When a (100)-oriented surface of Ga2AlP3 (No. 119) (7.7 Å slab) is calculated with DFT (PBE) (remark: doubtful: it includes the strain energy of another functional's geometry), the surface energy is 0.82 J/m2.
When a (100)-oriented surface of NaGeNO (No. 29) (14.0 Å slab) is calculated with DFT (PBEsol), the surface energy is 1.09 J/m2.
When a (10-10)-oriented surface of 1T-palladium ditelluride (10.6 Å slab) is calculated with DFT (PBE), the surface energy is 0.34 J/m2.
When a (10-10)-oriented surface of hcp aluminum (7.4 Å slab) is calculated with EAM (force field), the surface energy is 0.65 J/m2. When Al (Fm-3m) is measured, the mean surface energy is 0.98 J/m².
We ran SevenNet-l3i5 (machine-learned potential) on a (110)-oriented surface of B2 PtAl (No. 221) (8.7 Å slab) and found that its surface energy is 0.86 J/m2.
We ran EAM (force field) on the (110) surface of PtAgCu2 (Pmm2) (8.8 Å film) and found that its surface energy is 1.59 J/m2.
When the (001) surface of PdNiGe (P4/nmm) (18.6 Å film) is calculated with DFT (PBEsol), the surface energy is 1.28 J/m2.
When a (010)-oriented surface of Ta2NbN3 (No. 44) (13.5 Å slab) is calculated with PW91 (remark: doubtful: it includes the strain energy of another functional's geometry), the surface energy is 3.19 J/m2.
When a (100)-oriented surface of BaCu2PAs (No. 107) (8.2 Å slab) is calculated with PET-MAD-S 1.6 (machine-learned potential), the surface energy is 0.76 J/m2.
We ran r²SCAN+SOC on a (111)-oriented surface of fcc palladium (17.9 Å slab) (remark: doubtful: it includes the strain energy of another functional's geometry) and found that its surface energy is 1.59 J/m2. Experiment gives Pd (fcc, Fm-3m) a mean surface energy of 2.1 J/m².
When the (11-20) surface of ScInAlN3 (P3m1) (6.3 Å film) is calculated with DFT (PBE), the surface energy is 1.78 J/m2.
When a (11-20)-oriented surface of SnGe2Se3 (No. 156) (6.0 Å slab) is calculated with SevenNet-l3i5 (machine-learned potential), the surface energy is 0.32 J/m2.
We ran DFT (PBEsol) on a (100)-oriented surface of PdNiGe2 (No. 31) (3.5 Å slab) and found that its surface energy is 1.30 J/m2.
We ran DFT (PBEsol) on a (10-10)-oriented surface of anti-CdI2-type disilver fluoride (12.7 Å slab) and found that its surface energy is 0.71 J/m2.
We ran DFT (r2SCAN) on a (0001)-oriented surface of hexagonal germania (11.5 Å slab) (remark: doubtful: it includes the strain energy of another functional's geometry) and found that its surface energy is 0.54 J/m2.
When a (0001)-oriented surface of indium(III) oxide (No. 152) (9.8 Å slab) is calculated with DFT (PBE) (remark: doubtful: it includes the strain energy of another functional's geometry), the surface energy is 1.14 J/m2.